Computed values

Compound & Symmetry & Case & Method & Remark & Result \\
\hline
a-InZnO (In:Zn = 1:5) & - & O atom (of a hydroxyl; neighbours Zn at 2.01 Å (which has 4 O), Zn at 2.14 Å (4 O), In at 2.49 Å (6 O); H at 0.976 Å; 0.98 Å from the defect) at interstitial H (charge +1; as a hydroxyl; nearest metals Zn at 2.4 Å, Zn at 2.4 Å, Zn at 2.6 Å, Zn at 2.6 Å and In at 2.7 Å) & LAK ΔSCF on r2SCAN geometries & a learned potential made the glass; without the cell's charged background, about 0.2 eV higher per unit of positive charge & core-electron binding energy shift ΔCEBE of O 1s from the O mean in the defect-free film 2.08 eV \\
amorphous 1:1:4 indium-gallium-zinc oxide & - & O atom (of a hydroxyl; neighbours Zn at 2.03 Å (which has 4 O), Zn at 2.04 Å (4 O), Zn at 2.14 Å (4 O); H at 0.985 Å; 0.98 Å from the defect) at interstitial H (charge -1; as a hydroxyl; nearest metals Zn at 2.5 Å, Zn at 2.5 Å, Zn at 2.5 Å, Zn at 2.8 Å and Ga at 3.2 Å) & LAK ΔSCF on r2SCAN geometries & a learned potential made the glass; it may ionize in a larger cell; metals trap two of the electrons, and in HSE06 such forms are almost never as stable as charge +1; without the cell's charged background, about 0.2 eV higher per unit of positive charge & core-electron binding energy shift ΔCEBE of O 1s from the O mean in the defect-free film 1.72 eV \\
clean Si$_{0.5}$Ge$_{0.5}$(100)-p(2×2) with buckled dimers & - & O atom (bonded to 2 Si and Ge of the surface) of reacted O2 (split into O (on Si) and O (on Ge and Si)), surface concentration Γ = 0.82 nm⁻² & PBEsol ΔSCF on r2SCAN+rVV10 geometries & not checked against measurements; one random arrangement of the alloy; other products may be lower & E$_{B}$(O 1s) − E$_{B}$(O 1s of O bonded to 2 H in gas-phase H$_{2}$O) -3.32 eV \\
β-gallium sesquioxide & C2/m & germanium–indium complex (Ge$_{\mathrm{Ga}}$–In$_{\mathrm{Ga}}$), charge +1, on the Ga site with 4 O at 1.84 to 1.87 Å and the Ga site with 6 O at 1.94 to 2.07 Å, atom: O with 1 Ge at 1.76 Å, 1 Ga at 1.87 Å and 1 In at 2.13 Å, 1.8 Å from the defect & HSE06 ΔSCF on r2SCAN geometries & such values missed their lab check & O 1s XPS chemical shift vs. the equivalent site in the defect-free crystal 1.06 eV; O 1s binding energy minus its site-averaged value in the defect-free lattice 1.19 eV \\
a-InGaO (In:Ga = 1:1) & - & O atom (neighbours Ga at 1.89 Å (which has 4 O), Ga at 1.93 Å (4 O), Ga at 1.94 Å (4 O); 2.34 Å from the defect) at an O vacancy (charge 0; the missing O was bonded to 2 In and 2 Ga; nearest metals In at 2.0 Å, Ga at 2.0 Å, Ga at 2.4 Å, In at 2.9 Å and In at 3.4 Å) & LAK ΔSCF on r2SCAN geometries & not checked against measurements; a learned potential made the glass & core-electron binding energy shift ΔCEBE of O 1s from the O mean in the defect-free film 0.95 eV \\
(0001) face of hexagonal-phase La$_{2}$O$_{3}$ after hydroxylation, with OH at an areal density of 10.0 nm⁻² & - & surface O atom (bonded to 2 La, and to Ta of the adsorbate; 0.2 Å above the adsorbate-free surface's top heavy atom) beside the adsorbed product of the step O-H* + TaCl5 → O-TaCl4* + HCl, surface concentration Γ = 0.83 nm⁻² & r2SCAN ΔSCF on r2SCAN+rVV10 geometries & its lab check passed, but had no case like this; one of several forms of this termination; the surface is metastable, as it has a lower form; the substrate's O line converged slowly; the product may have lower forms; a little less sure, as it converged slowly & oxygen 1s core-electron binding energy shift (ΔCEBE) from the same level in the substrate 3.64 eV; core-hole screening contribution to the O 1s BE shift relative to the substrate signal 0.43 eV \\
InGaZnO$_{4}$ in the amorphous phase & - & O atom (neighbours In at 2.06 Å (which has 4 O), In at 2.07 Å (4 O), In at 2.17 Å (6 O); 2.48 Å from the defect) at an O vacancy (charge +2; the missing O was bonded to 3 In; nearest metals In at 2.1 Å, In at 2.2 Å, In at 2.4 Å, Ga at 3.2 Å and In at 3.3 Å) & HSE06 ΔSCF on r2SCAN geometries & not checked against measurements; a learned potential made the glass; without the cell's charged background, about 0.2 eV higher per unit of positive charge & core-electron binding energy shift ΔCEBE of O 1s from the O mean in the defect-free film 0.26 eV \\
amorphous Ga-Zn oxide (Ga:Zn = 1:2) & - & O atom (neighbours Ga at 1.83 Å (which has 4 O), Ga at 1.95 Å (5 O), Zn at 2.14 Å (4 O), Zn at 2.37 Å (5 O); 2.97 Å from the defect) at an O vacancy (charge +2; the missing O was bonded to 2 Ga and 1 Zn; nearest metals Zn at 2.8 Å, Ga at 2.9 Å, Ga at 3.0 Å, Zn at 3.0 Å and Ga at 3.3 Å) & HSE06 ΔSCF on r2SCAN geometries & not checked against measurements; a learned potential made the glass; includes a lasting rearrangement of the glass; without the cell's charged background, about 0.2 eV higher per unit of positive charge & core-electron binding energy shift ΔCEBE of O 1s from the O mean in the defect-free film 0.36 eV \\